At the r2SCAN + T-matrix and Boltzmann transport level, Zr replacing Al in AlN (neutral, 1 unpaired electron, 1e20 defects/cm³, averaged over directions) (remark: this method missed its lab check; leaves out scattering by the defect's spin or reorientation; the change in the bonds probably reaches beyond the atoms calculated; the force constants are rough) shows a lattice contribution to thermal conductivity at 300 K including boundary scattering with Lb = 20 nm of 26.8 W m⁻¹ K⁻¹, a lattice contribution to thermal conductivity at 300 K including boundary scattering with Lb = 100 nm of 50.6 W m⁻¹ K⁻¹ and a lattice contribution to thermal conductivity at 300 K including boundary scattering with Lb = 1000 nm of 69.6 W m⁻¹ K⁻¹. According to binary-encounter-Bethe (BEB) theory on Hartree-Fock orbitals with an ωB97M-V threshold, gaseous Ge(NHMe)4 (name: tetrakis(methylamino)germane) (remark: not checked against measurements) has a total EI cross section (10 eV) of 0.600 Å², a total EI cross section (12 eV) of 1.55 Å², a total EI cross section (15 eV) of 3.49 Å², a total EI cross section (20 eV) of 8.41 Å², a total EI cross section (30 eV) of 16.0 Å² and a total EI cross section (50 eV) of 22.5 Å². At the LAK + defect scattering theory level, a substitutional S atom in W (Im-3m, No. 229) (remark: spin-orbit coupling would change it) shows a dρ_0/dc (c → 0) of 12.7 μΩ cm per at.%. According to HSE06 + Boltzmann transport with a constant relaxation time, Hf3Ge2 (P4/mbm, No. 127) (r2SCAN structure) (remark: the same calculation in r2SCAN missed its lab check on Hall coefficients for a constant mean free path; a component's sign depends on the scattering that is assumed) has an initial slope dρ_H/dB of the ordinary Hall resistivity for B ∥ a at 295 K (negative if electron-like) of -0.091 ×10⁻¹⁰ m³/C, an ordinary weak-field Hall coefficient at 295 K with the field along the c axis (negative for electron-like carriers) of 4.74 ×10⁻¹⁰ m³/C and a direction-averaged ordinary low-field Hall coefficient RH at 295 K (negative for electrons) of 1.52 ×10⁻¹⁰ m³/C. According to HSE06-D3(BJ)//r2SCAN+rVV10, the etch reaction PdCl2(s) + TMEDA(g) → PdCl2(TMEDA)(g) (TMEDA = tetramethylethylenediamine) of bulk PdCl2 (Pnnm) (remark: only r2SCAN+rVV10 has a lab check's verdict) has an overall reaction energy per atom removed of -0.23 eV. According to harmonic transition-state theory on rev-vdW-DF2, the H-transfer step from adsorbed CH3CH2NHCH3 to the Rh(111) surface, CH3CH2NHCH3* → CH3CHNHCH3* + H* (remark: this method missed its lab check on barriers) has a decadic logarithm of the forward rate coefficient in s⁻¹ at 200 °C of 7.3, a decadic logarithm of the forward rate coefficient in s⁻¹ at 300 °C of 8.3, a decadic logarithm of the forward rate coefficient in s⁻¹ at 400 °C of 8.9, a log10 of the reverse rate constant in s⁻¹ at 300 °C, per site at unit coverages of 5.7 and a log10 of the reactive sticking probability at 300 °C of 0.0. According to DFT-r2SCAN, a Zn atom (neighbours O at 2.00, 2.01, 2.05 and 2.08 Å; H at 1.68 Å; nearest metal Zn at 2.80 Å; 1.68 Å from the defect) at interstitial H (charge 0; as H on metal; nearest metals Zn at 1.7 Å, Zn at 2.0 Å, Zn at 2.2 Å, Zn at 2.7 Å and Zn at 2.8 Å) in amorphous indium zinc oxide with an atomic In:Zn ratio of 1:3 (remark: a learned potential made the glass; the structure isn't a minimum in HSE06; the isotropic part lacks core polarization; this form is never the stable one in HSE06) has an isotropic ⁶⁷Zn hyperfine coupling constant of -4.5 MHz, a ⁶⁷Zn HFC tensor principal value of least magnitude of -6.5 MHz, a zinc-67 principal hyperfine parameter A of intermediate magnitude of 13.5 MHz and a ⁶⁷Zn hyperfine principal value (largest in magnitude) of -20.5 MHz. According to rev-vdW-DF2, adsorbed AlHBr2 on Mo(110) (remark: this method missed its lab check on binding energies; some starts fell apart, so it may be short-lived) has a Gibbs adsorption energy within the harmonic approximation at 200 °C and 10 Pa of -1.61 eV, a Gibbs adsorption energy within the harmonic approximation at 300 °C and 10 Pa of -1.35 eV and a Gibbs adsorption energy within the harmonic approximation at 400 °C and 10 Pa of -1.10 eV. According to r2SCAN + Kubo-Greenwood on PBEsol geometries, molybdenum atoms randomly occupying tantalum lattice sites in Ta2N (P-3m1, No. 164) (12.1 per 100 lattice sites, or 18% of the Ta sites, atoms at rest, averaged over directions) (remark: not checked against measurements; a cell changed shape, which a film might not allow) has a residual (zero-temperature) resistivity of 45.6 micro-ohm cm and a concentration-normalised residual resistivity of the defects of 3.8 μΩ cm per % of sites. According to optB88-vdW//rev-vdW-DF2, the reaction MoO(OH)* + H* → MoO* + H2O* on Mo/N-terminated β-Mo2N(001) (remark: this method puts whole depositions too far uphill) has a ΔE of reaction with adsorbates at infinite separation of 1.97 eV. According to PBE0-D3(BJ)/SMD//B3LYP-D4, Si-Si bond oxidation in an aqueous medium with HO2⁻ as the oxidant (silicon represented by a Si(SiH3)2(OH)-SiH3 cluster) (4 further explicit waters, etchant at 1 mol/L, multistep oxidation) (remark: this method missed its lab check) has a ΔG‡(25 °C, largest rise from reactants or any earlier minimum) of 44.3 kJ/mol and a base-10 logarithm of the per-bond Eyring rate in s⁻¹ at 25 °C and an etchant concentration of 1 mol L⁻¹ of 5.0. According to PBE0-D3(BJ)/SMD//B3LYP-D4, the aqueous cleavage of the Sn-O bond of Sn(OH)3-OIn(OH)2(H2O) (a cluster model of an oxide of In, Ga, Zn or Sn, such as IGZO or ITO) by water (3 further explicit waters, in pure water, hydrolysis) (remark: this method missed its lab check; the metal has fewer neighbors than in many solids, so may react far more easily than its film; the metal may hold too few waters; ωB97M-V's barriers on metals are below measured ones; forms with a further bridge, which can be much lower, were left out) has a ΔG‡(25 °C, largest rise from reactants or any earlier minimum) of 45.3 kJ/mol and a log10 of the per-bond transition state theory rate in s⁻¹ at 25 °C in pure H2O of 4.9. According to DFT-r2SCAN, O interstitial at the asymmetric 22° (10 -9 -1 7)/(5 -11 6 7) grain boundary in hcp Ru (site ranked 55 of 136 from the most stable by a learned potential, 0.84 solute atoms per nm²) (remark: not checked against measurements) has a binding energy relative to the solute's most stable bulk Ru site, negative when bound of -1.50 eV. According to r2SCAN + defect scattering theory, Zn on Al's site in NiAl (Pm-3m) (remark: not checked against measurements) has a dρ_0/dc (c → 0) of 0.409 μΩ cm per at.%. According to r2SCAN on HSE06 geometries, As replacing Si in α-quartz SiO2 (P3221, No. 154) (charge 0, spin 1/2, about C2 symmetry, nucleus: Si with 4 O at 1.61 to 1.62 Å, 3.09 Å from the atom with the most spin, mean of 2 alike) (remark: this charge is never the stable one; the isotropic part lacks core polarization) has a ²⁹Si Fermi contact term of 4.95 MHz and a ²⁹Si dipolar hyperfine coupling T (A∥ = a_iso + 2T) of -1.49 MHz. At the LAK on r2SCAN geometries level, an O atom (bonded to 2 In, 1 Ga and 1 Zn; 2.89 Å from the defect) at an O vacancy holding one H (charge +1; as H on metal; the missing O was bonded to 2 In, 1 Ga and 1 Zn; nearest metals In at 2.0 Å, Zn at 2.2 Å, In at 2.8 Å, Ga at 3.3 Å and Ga at 3.5 Å) in a-InGaZnO4 (cooling rate 270 K/ps) (remark: such values missed their lab check; a learned potential made the glass; includes a lasting rearrangement of the glass; the sign means little, as η is near 1) shows a ¹⁷O quadrupole coupling constant (C_Q) of 2.65 MHz.